First-principles data

Formula  Symmetry  Method  Polycrystalline transverse sound velocity [km s⁻¹]  Debye characteristic temperature from elastic data [K]
orthorhombic Al₃PdCaSr₂Ge₂  Amm2, #38  MACE-MPA-0 (machine-learned potential)  2.523  294.9
tetragonal Ga₃VTi₄  I4/mcm, #140  GGA-PBEsol  3.385  452.7
orthorhombic ordered FeCoPd₂As₀.₅P₁.₅  Fmm2, #42  r²SCAN  2.560  366.1
Sc4SbTeSeS  P2/m  r²SCAN  3.108  366.0
monoclinic BiPb₂ScO₆  P2₁/c, #14  GGA-PBEsol  2.554  353.6
monoclinic Mo₃HfS₄Te₂Se₂  Cm, #8  PET-MAD-S 1.6 (machine-learned potential)  1.778  211.6
monoclinic BiY₂LaTe₂  C2/m, #12  GGA-PBEsol  2.006  213.7
monoclinic ordered Hg₀.₂₅Zn₀.₅Cd₀.₂₅S  Pm, #6  PET-MAD-S 1.6+D3(BJ) (machine-learned potential)  1.937  231.3